DFT results

Mn<sub>3</sub>Ni<sub>10</sub>O<sub>16</sub> in C2/m, No. 12 by r2SCAN+U → largest atom-resolved magnetic moment 2.71 μ_B, saturation magnetisation μ_0M_s 0.12 T, energy gain of the FM state over the most stable alternative spin configuration -76 meV per magnetic atom
PmCeN<sub>2</sub> in R-3m, No. 166 by r2SCAN (remark: 4f moments left out; the magnetic order is undecided) → largest atom-resolved magnetic moment 0.48 μ_B, saturation magnetisation μ_0M_s 0.00 T, spin polarization ratio at the Fermi energy (absolute value) 0.00 %, energy gain of the FM state over the most stable alternative spin configuration -3 meV per magnetic atom
Ti<sub>3</sub>Sc<sub>3</sub>BTe<sub>2</sub> in P-62m, No. 189 by r2SCAN → largest atom-resolved magnetic moment 0.67 μ_B, saturation magnetisation μ_0M_s 0.00 T, spin polarization ratio at the Fermi energy (absolute value) 0.00 %, energy gain of the FM state over the most stable alternative spin configuration -18 meV per magnetic atom
CuCo<sub>20</sub>Ca<sub>2</sub>B<sub>6</sub> in Fm-3m, No. 225 by r2SCAN → largest atom-resolved magnetic moment 1.70 μ_B, saturation magnetisation μ_0M_s 1.11 T, spin polarization ratio at the Fermi energy (absolute value) 63 %, energy gain of the FM state over the most stable alternative spin configuration 79 meV per magnetic atom
ThCo<sub>2</sub>PrLaSrO<sub>8</sub> in Pma2, No. 28 by HSE06 (remark: 4f moments left out) → largest atom-resolved magnetic moment 2.51 μ_B, saturation magnetisation μ_0M_s 0.00 T, energy gain of the FM state over the most stable alternative spin configuration -51 meV per magnetic atom
Nb3O4N2 in P42/n by r2SCAN → largest atom-resolved magnetic moment 0.20 μ_B, saturation magnetisation μ_0M_s 0.00 T, energy gain of the FM state over the most stable alternative spin configuration -2 meV per magnetic atom
Al<sub>2</sub>Co<sub>3</sub>Fe in P4/mmm, No. 123 by r2SCAN → largest atom-resolved magnetic moment 3.03 μ_B, saturation magnetisation μ_0M_s 0.89 T, spin polarization ratio at the Fermi energy (absolute value) 40 %, energy gain of the FM state over the most stable alternative spin configuration 21 meV per magnetic atom
BeIr<sub>2</sub>Fe in Fm-3m, No. 225 by r2SCAN → largest atom-resolved magnetic moment 3.28 μ_B, saturation magnetisation μ_0M_s 0.98 T, spin polarization ratio at the Fermi energy (absolute value) 77 %, energy gain of the FM state over the most stable alternative spin configuration 115 meV per magnetic atom
GdAs<sub>31</sub>Te<sub>16</sub>Se<sub>32</sub> in Cm, No. 8 by r2SCAN+rVV10 (remark: the magnetic order is undecided) → largest atom-resolved magnetic moment 6.98 μ_B, saturation magnetisation μ_0M_s 0.04 T, energy gain of the FM state over the most stable alternative spin configuration 0.0 meV per magnetic atom
FeAgS<sub>2</sub> in Pna2<sub>1</sub>, No. 33 by r2SCAN → largest atom-resolved magnetic moment 3.39 μ_B, saturation magnetisation μ_0M_s 0.00 T, energy gain of the FM state over the most stable alternative spin configuration -505 meV per magnetic atom
GaCa<sub>3</sub> in Pnma, No. 62 by r2SCAN (remark: the magnetic order is undecided) → largest atom-resolved magnetic moment 0.09 μ_B, saturation magnetisation μ_0M_s 0.08 T, spin polarization ratio at the Fermi energy (absolute value) 73 %
pyrochlore Hf<sub>2</sub>Gd<sub>2</sub>O<sub>7</sub> by BEEF-vdW → largest atom-resolved magnetic moment 6.82 μ_B, saturation magnetisation μ_0M_s 0.00 T, energy gain of the FM state over the most stable alternative spin configuration -3 meV per magnetic atom
TiGe<sub>6</sub>NbMoF<sub>24</sub> in P-1, No. 2 by r2SCAN+U+rVV10 (remark: the magnetic order is undecided) → largest atom-resolved magnetic moment 1.74 μ_B, saturation magnetisation μ_0M_s 0.07 T, energy gain of the FM state over the most stable alternative spin configuration 0.0 meV per magnetic atom
Ho2YbN2 in P-3m1 by r2SCAN+D4 (remark: 4f moments left out; the magnetic order is undecided) → largest atom-resolved magnetic moment 0.25 μ_B, saturation magnetisation μ_0M_s 0.02 T, energy gain of the FM state over the most stable alternative spin configuration 1 meV per magnetic atom
Mn<sub>4</sub>TaHf in P-6m2, No. 187 by r2SCAN → largest atom-resolved magnetic moment 2.94 μ_B, saturation magnetisation μ_0M_s 0.00 T, spin polarization ratio at the Fermi energy (absolute value) 0.00 %
La47Ni15ZnC in Cm by r2SCAN (remark: the magnetic order is undecided) → largest atom-resolved magnetic moment 0.07 μ_B, saturation magnetisation μ_0M_s 0.01 T, spin polarization ratio at the Fermi energy (absolute value) 2 %
Mg4CrO4N in I4/mmm by r2SCAN+rVV10 → largest atom-resolved magnetic moment 2.41 μ_B, saturation magnetisation μ_0M_s 0.00 T, energy gain of the FM state over the most stable alternative spin configuration -141 meV per magnetic atom
Cu<sub>3</sub>La<sub>2</sub>Ba<sub>10</sub>O<sub>6</sub>N<sub>6</sub> in Immm, No. 71 by r2SCAN (remark: the magnetic order is undecided) → largest atom-resolved magnetic moment 0.14 μ_B, saturation magnetisation μ_0M_s 0.02 T, spin polarization ratio at the Fermi energy (absolute value) 95 %
Pd13Tl2 in Fmmm by r2SCAN (remark: the magnetic order is undecided) → largest atom-resolved magnetic moment 0.29 μ_B, saturation magnetisation μ_0M_s 0.11 T, spin polarization ratio at the Fermi energy (absolute value) 57 %, energy gain of the FM state over the most stable alternative spin configuration 0.0 meV per magnetic atom
Pt<sub>19</sub>OsNi<sub>16</sub>Co<sub>4</sub> in I-4, No. 82 by r2SCAN → largest atom-resolved magnetic moment 2.25 μ_B, saturation magnetisation μ_0M_s 0.70 T, spin polarization ratio at the Fermi energy (absolute value) 53 %, energy gain of the FM state over the most stable alternative spin configuration 46 meV per magnetic atom
V<sub>3</sub>InO<sub>8</sub> in P1, No. 1 by r2SCAN+U → largest atom-resolved magnetic moment 0.83 μ_B, saturation magnetisation μ_0M_s 0.16 T
Sc<sub>5</sub>KO<sub>2</sub> in P-6m2, No. 187 by r2SCAN (remark: the magnetic order is undecided) → largest atom-resolved magnetic moment 0.55 μ_B, saturation magnetisation μ_0M_s 0.06 T, spin polarization ratio at the Fermi energy (absolute value) 16 %, energy gain of the FM state over the most stable alternative spin configuration -15 meV per magnetic atom
InBi<sub>16</sub>GdAs<sub>6</sub>Te<sub>18</sub> in P1, No. 1 by r2SCAN+rVV10 (remark: the magnetic order is undecided) → largest atom-resolved magnetic moment 7.03 μ_B, saturation magnetisation μ_0M_s 0.06 T, energy gain of the FM state over the most stable alternative spin configuration -1 meV per magnetic atom
Pt<sub>9</sub>Ru<sub>3</sub>Mg<sub>4</sub> in Pm-3m, No. 221 by r2SCAN → largest atom-resolved magnetic moment 0.86 μ_B, saturation magnetisation μ_0M_s 0.00 T, spin polarization ratio at the Fermi energy (absolute value) 0.00 %, energy gain of the FM state over the most stable alternative spin configuration -11 meV per magnetic atom
FeMn<sub>2</sub>O<sub>5</sub> in Cmcm, No. 63 by r2SCAN → largest atom-resolved magnetic moment 3.72 μ_B, saturation magnetisation μ_0M_s 0.27 T, spin polarization ratio at the Fermi energy (absolute value) 100 %, energy gain of the FM state over the most stable alternative spin configuration -87 meV per magnetic atom
K2OsO4 in I4/mmm by r2SCAN (remark: the magnetic order is undecided) → largest atom-resolved magnetic moment 0.44 μ_B, saturation magnetisation μ_0M_s 0.15 T, spin polarization ratio at the Fermi energy (absolute value) 73 %, energy gain of the FM state over the most stable alternative spin configuration 0.0 meV per magnetic atom
Ra2CeRuO6 in Fm-3m by r2SCAN → largest atom-resolved magnetic moment 1.15 μ_B, saturation magnetisation μ_0M_s 0.00 T, energy gain of the FM state over the most stable alternative spin configuration -9 meV per magnetic atom
Sr2CuO2I2 in I4/mmm by r2SCAN+U+rVV10 → largest atom-resolved magnetic moment 0.58 μ_B, saturation magnetisation μ_0M_s 0.00 T, energy gain of the FM state over the most stable alternative spin configuration -157 meV per magnetic atom
Fe<sub>2</sub>Te in P6<sub>3</sub>/mcm, No. 193 by r2SCAN → largest atom-resolved magnetic moment 2.82 μ_B, saturation magnetisation μ_0M_s 0.00 T, spin polarization ratio at the Fermi energy (absolute value) 0.00 %, energy gain of the FM state over the most stable alternative spin configuration -10 meV per magnetic atom
Er8Co23PdB16 in Fmmm by r2SCAN (remark: 4f moments left out; the magnetic order is undecided) → largest atom-resolved magnetic moment 0.68 μ_B, saturation magnetisation μ_0M_s 0.00 T, spin polarization ratio at the Fermi energy (absolute value) 5 %
Co2TaSbO6 in P-3 by r2SCAN+U+rVV10 → largest atom-resolved magnetic moment 2.59 μ_B, saturation magnetisation μ_0M_s 0.00 T, energy gain of the FM state over the most stable alternative spin configuration -3 meV per magnetic atom
Hf<sub>5</sub>U<sub>4</sub>P<sub>10</sub> in P-1, No. 2 by r2SCAN → largest atom-resolved magnetic moment 2.06 μ_B, saturation magnetisation μ_0M_s 0.00 T, spin polarization ratio at the Fermi energy (absolute value) 0.00 %, energy gain of the FM state over the most stable alternative spin configuration -13 meV per magnetic atom